Calculations on the sublimation Ga2(C4H7O3)2(Me)4(s) → Ga2(C4H7O3)2(Me)4(g) (C4H7O3 has SMILES COC(=O)C(C)[O-]) (molecular crystal, space group P21, 2 formula units per primitive cell) with r2SCAN-D4//rev-vdW-DF2 (remark: the same calculation in rev-vdW-DF2 missed its lab check on differences between like compounds) yield a sublimation energy excluding zero-point and thermal contributions of 114.3 kJ mol⁻¹, a ΔH_subl at T = 298 K of 109.5 kJ mol⁻¹ and a ΔE_disp (D4 part of the static sublimation energy) of 71.8 kJ mol⁻¹.
With r2SCAN, we obtain for a complex of a Mg substitutional on Hf and a W substitutional on Hf in monoclinic HfO2 (most stable geometry for each charge state) (remark: the supercell may bias an open shell's anisotropy; not checked against measurements) a gradient of formation energy against tensile biaxial strain, (001) plane, charge -1, p-type limit (EF at VBM) of 77 meV/% and a dE^f/dε under [100] uniaxial tension, charge state -1, EF = EV of -15 meV/%.
With PW6B95-D3(BJ)//ωB97X-D3(BJ), we obtain for the product complex of the gas-phase protolysis Ir(EtCp)(CO)2 + N2H4 → Ir(NH2NH)(CO)2 + EtCpH (singlet; EtCpH: 1-ethylcyclopentadiene) (remark: not checked against measurements) a ΔH(298 K) relative to separated reactants of 56.5 kJ mol⁻¹.
Calculations on Cr-doped wurtzite GaN with Cr on 8.33% of cation sites (zero stress, single Ga44Cr4N48 SQS, monodomain state) with r2SCAN+rVV10 (remark: not checked against measurements; the gap is narrow, which makes responses unsure) yield an elastic constant C11 of 328 GPa, an elastic constant C12 of 160 GPa, an elastic constant C13 of 106 GPa, an elastic constant C33 of 378 GPa and an elastic constant C44 of 80 GPa.
With r2SCAN on r2SCAN+rVV10 geometries, we obtain for an unsupported 5-cation-layer (111) slab cleaved from ferroelectric o-ZrO2 (Pca21) (P ∥ c, 4 × (O → 2 F) per face, 46 Å² cell) (remark: not checked against measurements) an E_vac at the face with positive polarisation charge referenced to E_vac at the face with negative polarisation charge of -0.38 eV.
With r2SCAN-D4/SMD//B3LYP-D4, we obtain for the formation of P(O)(OH)2(OAlCl2(H2O)) and SbH3 from H3PO4 and AlCl2(SbH2)(H2O) in water (un-ionized molecules at 1 M in pure water, without explicit solvation) (remark: checked against only a few measurements) a change in Gibbs energy on reaction at 25 °C of -118.1 kJ mol⁻¹.
With DD-PBE0 on HSE06 geometries, we obtain for Au on Si's site in 4H-SiC (P63mc) (4H polytype, charge +1, spin 1, on the hexagonal site of Si, about Cs symmetry, nucleus: Si with 4 C at 1.86 to 1.89 Å, 3.78 Å from the atom with the most spin, mean of 2 alike) (remark: the ground state is unsure; the isotropic part lacks core polarization) a Fermi-contact hyperfine coupling a for silicon-29 of 8.79 MHz and a ²⁹Si anisotropic hyperfine parameter b (with A∥ = a + 2b) of -0.19 MHz.
With r2SCAN, we obtain for Zn-site-doped ZnO (P63mc, [Mo]/([Mo]+[Zn]) = 6.25%, N_Mo = 2.6×10²¹ cm⁻³) (q = 0 dopants in a periodic supercell, undoped-host r2SCAN lattice parameters, site symmetry Cs, scalar-relativistic) (remark: not checked against measurements; another form is close in energy, and other methods may prefer it) a Fermi level relative to the conduction band minimum in the rigid-band model of the undoped host with the same number of electrons of 1.769 eV and a D(EF) for rigid bands of the pure host at matched electron density of 3.3e+21 per eV per cm³.